Calculated properties

In-Ga-Zn-O in the amorphous phase, cation composition In:Ga:Zn = 3:1:1 was studied in HSE (remark: a learned potential made the glass; not checked against measurements), where its mean electron effective mass equals 0.238 m_e.
Within r²SCAN, amorphous Sn-Zn-O (Sn:Zn = 1:2) (remark: a learned potential made the glass; not checked against measurements) is found to have a mean electron effective mass of 0.227 m_e, an electronic dielectric constant of 4.22 and a density of 5.98 g/cm³.
amorphous Sn-Zn-O (Sn:Zn = 2:1) was studied in TASK (remark: a learned potential made the glass; not checked against measurements), where its mean electron effective mass equals 0.273 m_e.
amorphous In-Zn-O (In:Zn = 2:1) was studied in TASK (remark: a learned potential made the glass; not checked against measurements), where its mean electron effective mass equals 0.246 m_e.
amorphous In2O3 was studied in HSE (remark: a learned potential made the glass; not checked against measurements), where its mean electron effective mass equals 0.213 m_e.
amorphous In-Zn-O (In:Zn = 1:1) was studied in TASK (remark: a learned potential made the glass; not checked against measurements), where its mean electron effective mass equals 0.251 m_e.